Calculated properties

triclinic MgV4O10 (space group P-1) by r2SCAN+U (remark: the magnetic order is undecided) -> max. atomic moment 0.74 μB, saturation magnetization 0.13 T, energy by which FM order is favored over the best competing order 0.0 meV per magnetic atom
tetragonal Sr3TiRuO7 (space group I4mm) by r2SCAN+U (remark: the magnetic order is undecided) -> max. atomic moment 1.10 μB, saturation magnetization 0.15 T, absolute value of the spin polarization at EF 98 %, energy by which FM order is favored over the best competing order 0.0 meV per magnetic atom
Mn11Pd21 (space group P4/mmm) by r2SCAN -> max. atomic moment 4.26 μB, saturation magnetization 0.52 T, absolute value of the spin polarization at EF 16 %, energy by which FM order is favored over the best competing order -91 meV per magnetic atom [lab value: ordered moment = 4 μB (for Mn, neutron diffraction)]
monoclinic GaRuO4 (space group P21/c) by r2SCAN -> max. atomic moment 1.40 μB, saturation magnetization 0.00 T, energy by which FM order is favored over the best competing order -157 meV per magnetic atom